Computed values

Within PBEsol, Co3 Ta1 (No. 139) is found to have a lowest optical phonon at the zone centre (negative if imaginary) of 175.2 cm⁻¹.

Within LDA, Ca3 Se2 Te1 (No. 164) is found to have a lowest optical phonon at the zone centre (negative if imaginary) of 86.75 cm⁻¹.

Au1 Ca1 P1 Sr1 (No. 216) was studied in BEEF-vdW, where its lowest optical phonon at the zone centre (negative if imaginary) equals 81.59 cm⁻¹.

Within PBEsol, GaAl4BAs6 (Cm) (on the lattice of GaAl4BP6) is found to have a lowest optical phonon at the zone centre (negative if imaginary) of 29.29 cm⁻¹.

MnAu4 (I4/m) was studied in HSE06, where its lowest optical phonon at the zone centre (negative if imaginary) equals 63.43 cm⁻¹.

Within SevenNet-0 (machine-learned potential), O2 Sb1 Sc6 Ta1 (No. 225) is found to have a lowest optical phonon at the zone centre (negative if imaginary) of -227.0 cm⁻¹.

Within r²SCAN, MoSi2-type Zr2Pd (I4/mmm) is found to have a lowest optical phonon at the zone centre (negative if imaginary) of 116.0 cm⁻¹.

Fe2 O9 Pb1 Sr3 (No. 164) was studied in PET-OMat-S (machine-learned potential), where its lowest optical phonon at the zone centre (negative if imaginary) equals -100.8 cm⁻¹.

Within EAM (force field), Co1 Ni1 Ta4 (No. 97) (uniaxial strain ε = +0.5% along [001]) is found to have a lowest optical phonon at the zone centre (negative if imaginary) of 70.82 cm⁻¹.

Within PBEsol, Ga3 In4 Sb7 (No. 160) is found to have a lowest optical phonon at the zone centre (negative if imaginary) of 20.91 cm⁻¹, a mean lattice thermal conductivity at 300 K of 8.467 W/(m K), a lattice thermal conductivity across the c axis at 300 K of 9.125 W/(m K), a lattice thermal conductivity along the c axis at 300 K of 7.151 W/(m K) and a mean lattice thermal conductivity at 300 K with a single isotope of each element of 8.529 W/(m K).

Cu1 Ru1 Y1 (No. 74) (biaxially strained by +1% in the (001) plane) was studied in PBEsol, where its lowest optical phonon at the zone centre (negative if imaginary) equals 116.7 cm⁻¹.

Within PBEsol, Cu1 Ni2 Pt2 Ru3 (No. 69) (biaxially strained by +2% in the (001) plane) is found to have a lowest optical phonon at the zone centre (negative if imaginary) of 65.33 cm⁻¹.

F6 In1 Ni1 (No. 148) (uniaxial [0001] strain of +3%, laterally clamped) was studied in r²SCAN, where its lowest optical phonon at the zone centre (negative if imaginary) equals 127.2 cm⁻¹.

Cl1 P1 Se1 (No. 156) (at the lattice parameters of AsSeCl) was studied in r²SCAN+D3(BJ), where its lowest optical phonon at the zone centre (negative if imaginary) equals -26.23 cm⁻¹.

Within PBEsol, Mg2Ir2P (P4/mbm) is found to have a lowest optical phonon at the zone centre (negative if imaginary) of -191.7 cm⁻¹.

Nb5 Pt3 (No. 65) was studied in PET-MAD-S 1.6 (machine-learned potential) (remark: doubtful: it relaxed to a cell whose proportions differ from the given one's by over 8%), where its lowest optical phonon at the zone centre (negative if imaginary) equals 70.06 cm⁻¹.

Within MEAM (force field), Cr1 Mn2 Ni1 (No. 225) (biaxially strained by +2.4% in the (001) plane) is found to have a lowest optical phonon at the zone centre (negative if imaginary) of 134.9 cm⁻¹.

Within PBEsol, In2 Mg1 Rh3 (No. 164) is found to have a lowest optical phonon at the zone centre (negative if imaginary) of 116.3 cm⁻¹, a resistivity from phonons at 300 K (in the basal plane) of 3.811 μΩ cm, a resistivity from phonons at 300 K (along c) of 7.362 μΩ cm, an electron-phonon coupling constant λ of 0.056 and an electrons' mean free path at 300 K of 53.51 nm.

TaNi4 (I4/m) was studied in HISS, where its lowest optical phonon at the zone centre (negative if imaginary) equals 152.6 cm⁻¹.

Within PET-OMat-S (machine-learned potential), Cs1 Li1 Se1 (No. 131) is found to have a lowest optical phonon at the zone centre (negative if imaginary) of -147.1 cm⁻¹.

Al1 Ga2 O7 Sb1 (No. 8) was studied in PBEsol, where its lowest optical phonon at the zone centre (negative if imaginary) equals 14.24 cm⁻¹, its mean electronic relative permittivity equals 4.093 and its long-wavelength refractive index (mean over directions) equals 2.023.

SnGe2Si2 (R3m) was studied in r²SCAN, where its lowest optical phonon at the zone centre (negative if imaginary) equals 46.44 cm⁻¹, its mean lattice thermal conductivity at 300 K equals 42.13 W/(m K), its lattice thermal conductivity across the c axis at 300 K equals 48.16 W/(m K), its lattice thermal conductivity along the c axis at 300 K equals 30.08 W/(m K) and its mean lattice thermal conductivity at 300 K with a single isotope of each element equals 51.34 W/(m K).

Within rVV10, manganese gallate (No. 164) (remark: not the ground state) is found to have a lowest optical phonon at the zone centre (negative if imaginary) of -78.23 cm⁻¹.

Au1 In3 Pd2 (No. 164) was studied in HSE06, where its lowest optical phonon at the zone centre (negative if imaginary) equals 47.25 cm⁻¹.